{"formula": "a-SiO2 with a surface OH coverage of 4.1 per nm²", "case": "reaction [C4H12NSi]* + Mo(cht)(CO)3 → [C4H12NSi]Mo(cht)(CO)2* + CO (Mo(cht)(CO)3 = tricarbonyl(cycloheptatriene)molybdenum) at a full inhibitor layer of bis(dimethylamino)dimethylsilane (bound by SiMe2(NMe2)2 + H* → SiC4H12N* + C2H7N; 2.1 per nm²), less one molecule per cell,, 1.45 nm² periodic slab model", "xc": "optB88-vdW//r²SCAN+rVV10", "remark": "not checked against measurements; one patch of a glass that a learned potential made; the reference layer relaxed to a lower form; the slab has a lower form", "reaction energy with the products still adsorbed, referenced to the separated reactants [eV]": 0.48, "reaction energy to the fully separated products, referenced to the separated reactants [eV]": 0.77}
{"formula": "bare Ru(0001)", "case": "reaction Ru(tmm)(CO)3 → C7H5O3Ru* + H* (by C-H scission; Ru(tmm)(CO)3 = tricarbonyl(trimethylenemethane)ruthenium) at a full inhibitor layer of iodoethane (bound by EtI → C2H4* + I* + ½ H2; 2.5 per nm²), 1.57 nm² cell", "xc": "optB88-vdW//r²SCAN+rVV10", "remark": "not checked against measurements", "reaction energy with the products still adsorbed, referenced to the separated reactants [eV]": 0.21}
{"formula": "clean W(110)", "case": "reaction C6H9* + H2 → hexyne + H* at a full inhibitor layer of 3-hexyne (bound by hexyne → C6H9* + ½ H2; 3.4 per nm²), 1.48 nm² periodic slab model", "xc": "optB88-vdW//r²SCAN+rVV10", "remark": "r2SCAN+rVV10 missed its lab check on layers' densities and losses", "reaction energy with the products still adsorbed, referenced to the separated reactants [eV]": -1.06, "reaction energy to the fully separated products, referenced to the separated reactants [eV]": 2.58, "by-product desorption energy [eV]": 3.64}
{"formula": "the reaction NH3* + I* → NH2* + HI* on Mo(321)", "xc": "r²SCAN+rVV10//rev-vdW-DF2", "remark": "not checked against measurements", "reaction energy with each species adsorbed separately [eV]": 1.28}